First-principles data

Formula	Space group	Method	Calculated band gap [eV]
HfTiInAl	I4/mmm	DFT-HSE06	0.00
SrLa₂Sn₂	P4/mbm, #127	DFT-PBEsol	0.00